Simulation summary

With r2SCAN meta-GGA, we obtain for a Zn atom (with a share of the trapped electrons; neighbours O at 1.99, 2.03 and 2.13 Å; nearest metal Ga at 2.47 Å; 2.48 Å from the defect) at interstitial H (charge -1; as a hydroxyl; nearest metals Zn at 2.4 Å, Ga at 2.4 Å, Zn at 2.5 Å, Zn at 2.7 Å and Zn at 2.7 Å) in amorphous Ga-Zn oxide (Ga:Zn = 1:5) (remark: such values missed their lab check; a learned potential made the glass; metals trap two of the electrons, and in HSE06 such forms are almost never as stable as charge +1; includes a lasting rearrangement of the glass) a quadrupole coupling C_Q of ⁶⁷Zn of -21.4 MHz and a field-gradient asymmetry η of 0.53.
Calculations on a Zn atom (bonded to 4 O; 2.49 Å from the defect) at interstitial H (charge +1; as a hydroxyl; nearest metals Zn at 2.3 Å, Zn at 2.4 Å, Zn at 2.5 Å, Zn at 2.5 Å and Zn at 2.8 Å) in a-In-Zn-O (cation ratio In:Zn = 1:5) with r2SCAN meta-GGA (remark: such values missed their lab check; a learned potential made the glass) yield a quadrupole coupling C_Q of ⁶⁷Zn of 22.9 MHz and a field-gradient asymmetry η of 0.81.
With r2SCAN meta-GGA, we obtain for a Zn atom (bonded to 4 O; 3.96 Å from the defect) at an O vacancy (charge +2; the missing O was bonded to 1 In and 3 Zn; nearest metals Zn at 1.8 Å, Zn at 2.0 Å, Zn at 2.2 Å, In at 2.4 Å and Ga at 3.5 Å) in amorphous InGaZnO_x (In/Ga/Zn molar ratio 1/1/4) (remark: such values missed their lab check; a learned potential made the glass) a quadrupole coupling C_Q of ⁶⁷Zn of -17.7 MHz and a field-gradient asymmetry η of 0.77.
Calculations on a Zn atom (bonded to 5 O at 1.95 to 2.18 Å) in amorphous InGaZnO_x (In/Ga/Zn molar ratio 2/1/3) (quenched structure 5, no defects) with r2SCAN with semicore states (remark: such values missed their lab check; a learned potential made the glass) yield a quadrupole coupling C_Q of ⁶⁷Zn of -26.5 MHz.